[HSEsol] Na2SrAs2 (I4/mmm): net magnetization = 0.00 μB/atom
[r2SCAN+rVV10] CsMn2Be2As3 (R-3m): density ρ = 4.78 g/cm3, energy above the convex hull of competing phases = 87 meV atom⁻¹, cohesive energy = 3.47 eV/atom
[r2SCAN+rVV10] hafnium oxysulfide (P213): density ρ = 8.29 g/cm3, energy above the convex hull of competing phases = -19 meV atom⁻¹, cohesive energy = 7.06 eV/atom
[DFT-PBE] Rh3Te4 (C2/m): density ρ = 8.64 g/cm3, energy above the convex hull of competing phases = -9 meV atom⁻¹, cohesive energy = 4.20 eV/atom, density of states at the Fermi level = 0.56 per eV per atom
[r2SCAN+rVV10] Y2PtI2 (P-3m1): density ρ = 6.62 g/cm3, energy above the convex hull of competing phases = 37 meV atom⁻¹, cohesive energy = 4.96 eV/atom, density of states at the Fermi level = 0.29 per eV per atom
[DFT-r2SCAN] ZrPtC (F-43m): volume per atom = 14.5 A^3/atom
[r2SCAN+rVV10] Cs4Sn2I7Br5 (Pm): formation energy = -1.23 eV/atom
[DFT-HSE06] Tl2SnF6 (P-3m1): calculated band gap E_g = 5.35 eV
[r2SCAN+rVV10] ordered Mg0.75Cd0.25S (Cmmm): density ρ = 3.58 g/cm3, energy above the convex hull of competing phases = 28 meV atom⁻¹, cohesive energy = 3.83 eV/atom
[DFT-HSE06] Tl2CdSiTe4 (I-42m): calculated minimum vertical gap between the valence and conduction bands = 1.06 eV
[DFT-HSE06] LiLuOF2 (Cmcm): volume per atom = 11.5 A^3/atom
[DFT-r2SCAN] Li2ZnO2 (P-4m2): formation energy = -1.77 eV/atom
[r2SCAN+rVV10] MnNiP (P-62m): formation energy = -0.66 eV/atom
[DFT-r2SCAN] Pd2Cu (I4/mmm): net magnetization = 0.00 μB/atom
[DFT-r2SCAN] LiNiPd2 (Fm-3m): largest site-resolved magnetic moment = 1.17 Bohr magnetons, μ_0M = 0.31 T, Fermi-level spin polarization magnitude = 68 %
[r2SCAN+U] CoMnF4 (C2/m): volume per atom = 12.2 A^3/atom